Within HSE06, a 2D sheet of PdPtBrCl3 is found to have an electron affinity χ of 4.50 eV.

SrCuO2 (Cmcm) was studied in r²SCAN, where its average DOS within approximately ±0.4 eV of the Fermi level equals 0.168 states/eV per atom.

The (100) surface of Mg2SnSiN4 (I-4) (7.1 Å film) was studied in PW91, where its workfunction equals 5.19 eV.

A (001) slab of PtCu4 (Immm, orthorhombic) (film thickness 19.5 Å) was studied in PBEsol, where its specific surface energy equals 2.05 J/m^2.